DFT results

cadmium tin antimonide CdSnSb2 in Fdd2
functional: PET-OMat-S (machine-learned potential)
volume: 36.3 Å³/atom

PdCuGa2 in P4/mmm
functional: HSE06
theoretical band gap: 0.00 eV

AgCu2AsS4 in Pmn21
functional: MS1
remark: doubtful: it includes the strain energy of another functional's geometry
energy of formation: -0.12 eV/atom

RbAlAsH in P6_3mc, with the lattice vectors of RbAlPH
functional: r²SCAN
elastic constant C13: 26.20 GPa
elastic constant C33: 66.94 GPa
elastic constant C44: 27.51 GPa
Poisson's ratio (Hill average): 0.268
longitudinal speed of sound in a polycrystal: 4.871 km/s
transverse speed of sound in a polycrystal: 2.743 km/s

Mo3SiC in Cmcm, with the lattice vectors of Ta3SiC
functional: HSE06
density of states within about 0.2 eV of the Fermi level: 0.525 states/eV per atom

intermetallic Hf5RhIr4 in P4/mmm
functional: MACE-MPA-0 (machine-learned potential)
lowest optical phonon at the zone centre (negative if imaginary): 31.85 cm⁻¹

strontium zinc oxide SrZn2O3 in Immm
functional: vdW-DF-cx
elastic Debye temperature: 457.3 K

ordered PtNiGe0.5Si1.5 in Pm
functional: r²SCAN
energy of formation: -0.53 eV/atom

ordered In0.4Ga0.6P0.8As0.2 in Cm
functional: r²SCAN
volume: 22.8 Å³/atom

Ga in R-3m, (0001) in-plane biaxial strain of -0.75%
functional: BEEF-vdW
remark: doubtful
energy relative to the unstrained cell: 0.811 meV/atom

NaPuCO5 in P63/mmc, +3.6% biaxial strain in the (11-20) plane
functional: PBEsol+SOC
largest spin moment on one atom: 2.973 μB
largest orbital moment on one atom, in size: 2.186 μB

hafnium gallium selenide Hf4GaSe8 in F-43m
functional: PBEsol
density of states within about 0.4 eV of the Fermi level: 0.423 states/eV per atom
shear modulus (Hill average): 25.92 GPa
Young's modulus (Hill average): 67.76 GPa
elastic constant C11: 91.90 GPa
elastic constant C12: 41.81 GPa
elastic constant C44: 26.53 GPa

chromium zinc selenide CrZn3Se4 in P-43m, spins antiparallel between neighbouring (111) planes
functional: PBEsol
density of states within about 0.4 eV of the Fermi level: 0.484 states/eV per atom
largest spin moment on one atom: 3.151 μB
energy relative to the ferromagnetic start: 3.76 meV per Cr atom

CsCoS2 in Immm
functional: PBEsol
energy of formation: -0.74 eV/atom

calcium lanthanum rhodium oxide CaLa2RhO6 in R-3, -2.25% biaxial strain parallel to (0001), zero out-of-plane strain
functional: HSE06
net moment: 0.10 μB/atom

Mn2Ga3 in P-3m1, -2.4% biaxial strain in the (0001) plane
functional: PBEsol
lattice constant a: 3.994 Å
lattice constant c: 4.969 Å
density: 7.719 g/cm³
mean distance to the nearest neighbour: 2.411 Å
shortest distance from Ga to its first shell of neighbours: 2.377 Å
longest distance from Ga to its first shell of neighbours: 2.977 Å

intermetallic VCo5Cu2 in I4/mmm
functional: SevenNet-0 (machine-learned potential)
elastic constant C44: 65.53 GPa
Poisson's ratio (Hill average): 0.364
longitudinal speed of sound in a polycrystal: 5.212 km/s
transverse speed of sound in a polycrystal: 2.412 km/s
elastic Debye temperature: 360.1 K

Ba3FeSn2O9 in P-3m1, -0.8% uniaxial strain along [11-20]
functional: HSE06
largest spin moment on one atom: 3.809 μB

TaNbW2 in Pmmm, +1.5% biaxial strain in the (001) plane
functional: vdW-DF-cx
volume: 16.8 Å³/atom

intermetallic NbAu in Pnma
functional: PET-OMat-S (machine-learned potential)
shear modulus (Hill average): 54.94 GPa
Young's modulus (Hill average): 149.0 GPa
Poisson's ratio (Hill average): 0.356
longitudinal speed of sound in a polycrystal: 4.292 km/s
transverse speed of sound in a polycrystal: 2.028 km/s
elastic Debye temperature: 259.2 K

Sc3Hf3MnTeSe in P-6, without spin polarization
functional: BEEF-vdW
theoretical band gap: 0.00 eV

gallium aluminum sulfide GaAl2S3 in C2/m
functional: LDA
remark: doubtful: it includes the strain energy of another functional's geometry
energy of formation: -0.86 eV/atom

AlSbSe in P21/m
functional: rev-vdW-DF2
volume: 29.2 Å³/atom

Sc4FePd2Zn in R-3m
functional: r2SCAN+rVV10
volume: 17.1 Å³/atom